First-principles data

[r2SCAN + SOC] TiSiTe3 (space group R-3): orbital contribution to the Ti magnetic moment with spins oriented along [−0.08 1 −0.92] = -0.026 Bohr magnetons, orbital contribution to the Ti magnetic moment with spins oriented along [−0.11 1 0.13] = -0.013 Bohr magnetons
[r²SCAN] cubic LiTcF₆ (space group Fm3̄m): spontaneous magnetization = 0.20 T
[r²SCAN] tetragonal Mn₂Co₃IrGa₂ (space group P4̄m2): manganese site moment = 3.12 Bohr magnetons, gallium site moment = -0.06 Bohr magnetons
[r²SCAN] Ce2AmN3 (space group Immm): occupation n_5d per Ce atom = 1.7, mean energy of the filled cerium 5d states measured from the Fermi level = -2.80 eV, occupation n_4f per Ce atom = 1.0, mean energy of the filled cerium 4f states measured from the Fermi level = -1.24 eV, occupation n_6d per Am atom = 1.4, mean energy of the filled americium 6d states measured from the Fermi level = -2.65 eV